B2 PdIn (+1.5% axial strain in the [111] direction) was studied in SOGGA, where its V/N equals 17.0 Å³ per atom.
ScFe2In in Fm-3m, no. 225 was studied in DFT (PBEsol), where its K_0 equals 5 GPa.
fluorite CeO2 (+0.75% axial strain in the [001] direction) was studied in revTPSS, where its E_strained − E_unstrained equals 0.619 meV/atom and its longitudinal stress in uniaxial tension (+) or compression (−) equals 2.222 GPa.
Within PET-MAD-S 1.6 (machine-learned potential), Ba2N2Br in C2/c, no. 15 (-1.6% axial strain in the [100] direction) is found to have a V/N of 25.1 Å³ per atom.
HfNi4Pt in F-43m, no. 216 was studied in SevenNet-l3i5 (machine-learned potential), where its K_0 equals 200 GPa.
Ba2Sb2O2Te3 in C2/m was studied in r2SCAN meta-GGA, where its mass per unit volume equals 5.724 g cm⁻³, its mean nearest-neighbour distance equals 2.494 Å, its lattice parameter a equals 14.53 Å, its cell parameter along the b axis equals 4.357 Å, its lattice constant c equals 10.14 Å and its conventional unit cell angle β equals 122.5 °.
Within HSE06 hybrid DFT, stannite Cu2MnSnSe4 in I-42m, no. 121 ((001) in-plane biaxial strain of +1%) is found to have a maximum site-projected spin moment of 4.559 Bohr magnetons, an E_strained − E_unstrained of 0.962 meV/atom and an average in-plane stress (σ_xx + σ_yy)/2 (tensile > 0) of 0.632 GPa.
Within r²SCAN+D4, Rb2K2Na4SeS3 in I4mm is found to have a one-third of the trace of the high-frequency dielectric tensor of 3.342, a zero-frequency electronic refractive index (directional average) of 1.828 and a n_e − n_o of 0.003.
Within PET-OMat-S (machine-learned potential), NiIr2 in P-3m1, no. 164 is found to have a V/N of 13.5 Å³ per atom.
LaPdSi in P63/mmc, no. 194 was studied in DFT (PBEsol), where its ρ_0λ within the basal plane equals 9.525 10⁻¹⁶ Ω m², its product of resistivity and electron mean free path along the c direction equals 25.73 10⁻¹⁶ Ω m², its Hill-averaged Poisson ratio equals 0.358, its longitudinal wave speed c_L in a polycrystal equals 4.501 km s⁻¹, its polycrystalline transverse sound velocity equals 2.119 km s⁻¹ and its Debye temperature derived from elastic moduli equals 254.4 K.
ZrZnSb2 in Amm2, no. 38 was studied in PET-OMat-S (machine-learned potential) (remark: without LO-TO splitting), where its top zone-centre optical mode equals 196 1/cm.
Within HISS, Ir2Al2Ge in P-3m1 (remark: without LO-TO splitting) is found to have a top zone-centre optical mode of 372 1/cm.